Calculations on tetragonal Hf2Rh2In in #127 with r2SCAN yield a free-carrier plasma energy without interband screening of 3.97 eV, a minimum unscreened ħω_p over polarizations of 3.82 eV, a ħω of the lowest plasmon of 13.56 eV, a solar absorptance αs (opaque) of 42 %, a daylight transmission at 10 nm thickness of 27 % and a spectral width of the indefinite-permittivity range of 0.00 eV.